Crystal  Symmetry  Case  Functional  Remark  Result
LaNbO4  I41/a  substitutional zinc impurity at the niobium site, 1 of 10 replaced  GGA-PBEsol  -  total magnetization of the cell 3 Bohr magnetons; largest atomic spin magnetic moment 0.465 Bohr magnetons
La2Ir4CuSi3  P-4m2  neutral Si vacancy (5-fold site), 30-atom cell, from the pure elements  GGA-PBEsol  -  formation enthalpy 3.96 eV
Pt3Cu2Al10  C2/m  neutral antisite aluminum on the platinum sublattice (site 1 of 2), 45-atom supercell  r²SCAN  -  density of states within about 0.4 eV of the Fermi energy 0.319 states/eV per atom
Sr2Pt2Al3  C2/m  (001) surface, 12.9 Å film  HSE  doubtful: it includes the strain energy of another functional's geometry  surface energy σ 1.04 J/m2